the reaction Ir(cod)(Cp)* + O* → Ir(cyclo[CCHCHCHCH])(cod)* + OH* on Ir(111) precovered with 7.4 O per nm² (1.61 nm² cell, cod: 1,5-cyclooctadiene) was studied in rev-vdW-DF2 (remark: this method missed its lab check on clean surfaces' barriers; a lower path, on which other bonds change too, may exist), where its activation barrier with respect to the separately adsorbed reactants equals 0.73 eV. the reaction Rh(hfac)(CO)2* + H* → Rh(CO)2* + Hhfac* on Rh(100) (Hhfac: hexafluoroacetylacetone (enol), hfac: hexafluoroacetylacetonate) was studied in optB88-vdW//rev-vdW-DF2 (remark: the same calculation in rev-vdW-DF2 missed its lab check), where its activation barrier with respect to the separately adsorbed reactants equals 1.53 eV. Within rev-vdW-DF2, the reaction Al(CH3)* + H* → Al* + CH4* on Al/Cu-terminated θ-CuAl2(101) (remark: this method missed its lab check) is found to have an activation barrier with respect to the separately adsorbed reactants of 1.63 eV. Within rev-vdW-DF2, the surface reaction MoO₂Br₂(ads) + Si(ads) → MoO₂Br(ads) + SiBr(ads) on Mo(321) bearing 5.4 preadsorbed Si per nm² (1.11 nm² cell) (remark: this method missed its lab check on clean surfaces' barriers; it may split as it lands) is found to have an activation barrier with respect to the separately adsorbed reactants of 0.70 eV. the surface reaction N₂H₄(ads) + F(ads) → NH₂NH(ads) + HF(ads) on Ru(0001) bearing 11.8 preadsorbed F per nm² (1.02 nm² cell) was studied in RPBE//rev-vdW-DF2, where its activation barrier with respect to the separately adsorbed reactants equals 1.22 eV. Within optB88-vdW//rev-vdW-DF2, the Si₃H₈* + I* → SiH₃SiH₂SiH₂* + HI* step on the (110) facet of tetragonal-phase MoSi₂ with Mo/Si termination (remark: the same calculation in rev-vdW-DF2 missed its lab check; an adsorbate has partly split; the top lies below the separated reactants or products) is found to have an activation barrier with respect to the separately adsorbed reactants of 1.13 eV.